Computed values

Compound & System & Functional & Remark & Result \\
\hline
a-InGaZnO₄ (cooling rate 3 K/ps) & O atom (neighbours Zn at 1.95 Å (which has 4 O), In at 2.01 Å (4 O), In at 2.09 Å (5 O)), quenched, defect-free, sample ID 2, 1 eV broadening applied, energy calibrant: measured ZnO peak & r²SCAN with half a core hole & not checked against measurements; a learned potential made the glass & oxygen K-edge photoabsorption cross section at peak 1 of 3 1.15 Mb; O K-edge XAS intensity at the top of peak 2 of 3 (as a cross section) 0.77 Mb; O K-edge NEXAFS cross section at the 3rd of 3 maxima 0.86 Mb \\
gaseous Fe(CO)5 & - & PBE0-D3(BJ) & - & coordination bond length Fe-C, central atom to ligand 1.794 Å; IAO charge on the central Fe 0.51 e; QTAIM charge on the central Fe 0.73 e \\